Simulation summary

compound, space group, case, theory, DOS within ~0.2 eV of EF [states/eV per atom]
Mo5PtAl2, P-4m2, at the lattice parameters of Mo5CuAl2, PBEsol, 0.737
PdAuPtSn2, P3m1, on the lattice of PdAuNiSn2, PBEsol, 0.355